Q: What does HSE give for Al substituting for Hf at the (100) twin boundary in monoclinic HfO2 (charge -1, one solute atom per 1.10 nm²) (remark: not checked against measurements; no finite-size charge correction)?
A: The solute binding energy at the most stable site relative to a substitutional site in bulk HfO2, negative if bound is -0.07 eV.